compound & system & theory & remark & result \\
\hline
aluminium nitride & C interstitial (C$_{i}$), defect charge of +2 & PBEsol & from a small supercell, whose images affect the defect strongly & distance between C and its nearest N neighbour 1.19 Å; spring constant for stretching between carbon and the closest nitrogen atom 94.7 eV/Å²; distance between C and its nearest Al neighbour 1.91 Å; spring constant for stretching between carbon and the closest aluminum atom 13.5 eV/Å²; C–Al distance (2nd to 3rd nearest Al atoms) 2.37 Å; bond-stretching force constant between carbon and each of its 2nd to 3rd closest aluminum atoms 2.8 eV/Å² \\
zinc-blende boron nitride & substitutional C impurity at the B site (C$_{B}$), defect charge of +1 & HSE06 & - & d_C–N (4 nearest N) 1.50 Å; C–N stretching force constant for the 4 nearest N neighbors 10.0 eV/Å² \\